crystal  system  theory  remark  energy change per molecule on reaction of the gas with the uncoated surface (negative if energy is released) [eV]  work function of the unfunctionalized surface [eV]
bare Cu(111) substrate  ordered monolayer of the alkyne C6H10 (R-C≡CH → RCC* + ½ H2, R = butyl), 5.21 molecules/nm², 2 per cell  BEEF-vdW on rev-vdW-DF2 geometries  not checked against measurements  -0.45  4.99